{"formula": "an extra Ni atom in amorphous SiBCN with 8% H", "case": "charge 0, mean over cells", "xc": "PBEsol on r2SCAN geometries", "remark": "not checked against measurements; the glass is a bond-switching model; the guest binds to a flaw of the glass in some cells; a lower path may be missing", "barrier to migrate 10 Å from its lowest site [eV]": 2.58}
{"formula": "Al-substituted anatase TiO2 with 4 Al on the Ti sublattice and 2 vacancies on the O sublattice per 8 f.u.", "case": "space group P1, fully optimized lattice, most stable atomic arrangement found, axes referred to ideal anatase with a ≤ b", "xc": "r2SCAN+rVV10", "remark": "this method missed its lab check; the anatase cell is probably only metastable; the anatase cell is partly reconstructed", "soft-mode share of the ionic permittivity along c": 0.12}